Calculations on the (010) facet of Ti₂SiGe (space group C2/m) (3.6 Å thick) with PW91 yield a density of states within about 0.2 eV of the Fermi level of 1.362 states/eV per atom.
Calculations on the (100) facet of WTaN₂ (space group Pmn2₁) (7.6 Å thick) with WC yield a density of states within about 0.2 eV of the Fermi level of 0.395 states/eV per atom.
Calculations on the (010) facet of cementite-type Pd₃P (3.7 Å thick) with r2SCAN yield a density of states within about 0.2 eV of the Fermi level of 0.743 states/eV per atom.
With revPBE, we obtain for InAu (space group P4/mmm) a density of states within about 0.2 eV of the Fermi level of 0.308 states/eV per atom and a mean Fermi velocity of 11.58 10⁵ m/s.
Calculations on the (112̄0) facet of NbZrC₂ (space group R3̄m) (8.0 Å thick) with PBE yield a density of states within about 0.2 eV of the Fermi level of 0.285 states/eV per atom.
Calculations on the (010) facet of WMo₃Si₈ (space group Immm) (7.9 Å thick) with WC yield a density of states within about 0.2 eV of the Fermi level of 0.476 states/eV per atom.
Calculations on the (110) surface of CoPtAl2 (space group P4/mmm) (6.4 Å film) with LDA yield a density of states within about 0.2 eV of the Fermi level of 0.543 states/eV per atom and a largest spin moment on one atom of 0.002 μB.
Calculations on a 2D sheet of NbSTe (space group R3m) (1 monolayer) with PBE+D3(BJ) yield a density of states within about 0.2 eV of the Fermi level of 0.904 states/eV per atom.
Calculations on the (001) facet of ullmannite (NiSbS) (11.7 Å thick) with PBE yield a density of states within about 0.2 eV of the Fermi level of 0.433 states/eV per atom.
Calculations on the (0001) facet of alpha-Co (10.1 Å thick) with r2SCAN yield a density of states within about 0.2 eV of the Fermi level of 0.813 states/eV per atom, a spin polarisation near the Fermi level of -68.41 % and a largest spin moment on one atom of 1.999 μB.
Calculations on the (010) surface of Cs2ZrPAs (space group Immm) (8.0 Å film) with PBE yield a density of states within about 0.2 eV of the Fermi level of 1.048 states/eV per atom.
With LDA, we obtain for the (100) facet of Ga₃SbS₄ (space group I4/mmm) (5.5 Å thick) (remark: doubtful) a density of states within about 0.2 eV of the Fermi level of 0.358 states/eV per atom.
With PBEsol, we obtain for the (110) facet of CrSi₂ (space group I4/mmm) (10.8 Å thick) (remark: doubtful) a density of states within about 0.2 eV of the Fermi level of 0.636 states/eV per atom.
Calculations on the (001) surface of Hf2Cd (space group I4/mmm) (6.9 Å film) with PBE yield a density of states within about 0.2 eV of the Fermi level of 2.054 states/eV per atom.
With WC, we obtain for the (010) facet of MoW₂Ta₂ (space group Cm) (4.5 Å thick) a density of states within about 0.2 eV of the Fermi level of 1.192 states/eV per atom.
Calculations on a 2D sheet of GeSSe (space group P2/m) (1 monolayer) with PBE+D3(BJ) yield a density of states within about 0.2 eV of the Fermi level of 0.145 states/eV per atom.
With PBEsol, we obtain for the (0001) facet of SnCu₃ (space group P6₃/mmc) (4.2 Å thick) a density of states within about 0.2 eV of the Fermi level of 0.518 states/eV per atom.
Calculations on a 2D sheet of 4Ha-NbSe₂ (number of layers: 3) with optB88-vdW yield a density of states within about 0.2 eV of the Fermi level of 0.881 states/eV per atom.
Calculations on the (001) facet of B1 SnC (11.9 Å thick) with LDA (remark: doubtful) yield a density of states within about 0.2 eV of the Fermi level of 0.379 states/eV per atom.
Calculations on the (100) surface of Ag2CoSn (space group P4/nmm) (8.2 Å film) with optB88-vdW yield a density of states within about 0.2 eV of the Fermi level of 0.826 states/eV per atom.
With PBE, we obtain for the (101̄0) facet of Ti₃CN₂ (space group P3̄m1) (7.9 Å thick) a density of states within about 0.2 eV of the Fermi level of 0.415 states/eV per atom.
With PBEsol, we obtain for a (001)-oriented film of NiAs₂ (with a thickness of about 9 Å) a density of states within about 0.2 eV of the Fermi level of 0.487 states/eV per atom.
Calculations on Ni₂NdSi₂ (space group I4/mmm) with PBEsol yield a density of states within about 0.2 eV of the Fermi level of 2.104 states/eV per atom, a spin polarisation near the Fermi level of 60.36 % and a largest spin moment on one atom of 2.927 μB.
Calculations on the (010) facet of alpha-CV₂ (5.7 Å thick) with PBEsol yield a density of states within about 0.2 eV of the Fermi level of 1.032 states/eV per atom.
With r2SCAN, we obtain for Pt₂GeSi (space group Pmn2₁) a density of states within about 0.2 eV of the Fermi level of 0.224 states/eV per atom.
Calculations on the (001) surface of Hf3Co2Ge3 (space group Cmcm) (13.2 Å film) with r2SCAN yield a density of states within about 0.2 eV of the Fermi level of 0.624 states/eV per atom.
Calculations on CoTiSi (space group P6̄2m) with LDA yield a density of states within about 0.2 eV of the Fermi level of 0.732 states/eV per atom.
Calculations on the (010) surface of LiMg2Sn (space group Cm) (6.7 Å film) with PBEsol yield a density of states within about 0.2 eV of the Fermi level of 0.314 states/eV per atom.
With LDA, we obtain for hcp Sc (space group P63/mmc) a density of states within about 0.2 eV of the Fermi level of 2.055 states/eV per atom and a mean Fermi velocity of 2.280 10⁵ m/s.
With LDA, we obtain for a 2D sheet of Sn₂TiSe₆ (space group R3̄) (1 monolayer) a density of states within about 0.2 eV of the Fermi level of 0.392 states/eV per atom.
Calculations on the (010) facet of FeB-type PtY (space group Pnma) (4.5 Å thick) with r2SCAN+rVV10 yield a density of states within about 0.2 eV of the Fermi level of 0.561 states/eV per atom.
With r2SCAN+rVV10, we obtain for rock salt TiC a density of states within about 0.2 eV of the Fermi level of 0.128 states/eV per atom.